Calculated properties

Task: estimate the DD-PBE0 on HSE06 geometries result for a complex of a carbon dopant on an oxygen site and a carbon dopant on an oxygen site in baddeleyite-type hafnium oxide (charge -1, spin 1/2, on the O site with 4 Hf at a mean 2.20 Å and the O site with 3 Hf at a mean 2.08 Å, about C1 symmetry, nucleus: Hf with 5 O at 2.03 to 2.21 Å and 2 C at 2.14 to 2.17 Å, 2.14 Å from the atom with the most spin) (remark: hardly checked against measurements for such a metal; the orbital term is left out, and may be large; the isotropic part lacks core polarization).
Answer: isotropic ¹⁷⁷Hf hyperfine coupling a -7.22 MHz and axial ¹⁷⁷Hf hyperfine coupling b (A∥ = a + 2b) 1.27 MHz